Simulation summary

| formula | symmetry | system | method | remark | result |
|---|---|---|---|---|---|
| hexagonal La3Rh2NiSn3 | P-62m | - | DFT (LDA) | - | density of states within about 0.2 eV of the Fermi energy 0.568 states/eV per atom |
| 2H-TaSe2 | - | [11-20] axis strained uniaxially by -3% | DFT-r2SCAN | - | density of states within about 0.2 eV of the Fermi energy 0.759 states/eV per atom |
| Mn2NiSn3 | Cmmm | - | DFT-r2SCAN | - | magnetic moment 1.20 Bohr magnetons per atom |
| trigonal Ta3ZrW2C3 | P3m1 | - | MACE-MPA-0 (machine-learned potential) | - | min. optical phonon freq. at Γ (imag. as negative) 38.10 cm⁻¹ |
| La2Hf2O5Se2 | I4/mmm | +1.5% biaxial strain in the (001) plane, other dimensions held | SevenNet-0 (machine-learned potential) | - | E_strained − E_unstrained 5.615 meV/atom; average in-plane stress (tensile positive) 3.101 GPa |
| orthorhombic TiInSn | Cmcm | in the ZrInSn lattice | PBEsol+DMFT | - | largest lasting magnetic moment of any d shell in the paramagnetic regime 0.297 Bohr magnetons; largest instantaneous d-shell moment m_inst 1.718 Bohr magnetons; m*/m_band 1.276 |
| orthorhombic La2NiCu | Amm2 | - | vdW-DF2 | doubtful: it includes the strain energy of another functional's geometry | structural energy difference relative to the P21/m form 3.43 meV/atom |
| alpha-PbO2-type SnO2 | - | [001] axis strained uniaxially by -2.4% | TASK | - | median energy of optical excitations 11.49 eV |
| cubic Ni8N | Fm-3m | +1.5% [001] uniaxial strain, lateral dimensions fixed | LAK | - | theoretical bandgap 0.00 eV |
| monoclinic Al6As3Sb2Bi | C2/m | - | SevenNet-0 (machine-learned potential) | - | min. optical phonon freq. at Γ (imag. as negative) 32.42 cm⁻¹ |
| trigonal RbCrSe2O8 | P-3 | - | vdW-DF2 | - | volume per atom 16.0 A^3/atom |
| rhombohedral Ag2ZrCl6 | R-3 | - | DFT (LDA) | - | bulk modulus K 33 GPa |